First-principles data

Sc3C in R-3m, point defect V_{Sc}× (3-fold site), 36-site supercell, μ_Sc at the Sc-rich limit; r2SCAN; E_f 3.94 eV
SrCuBi in P-6m2; r2SCAN; average volume per atom 28.1 Å3/atom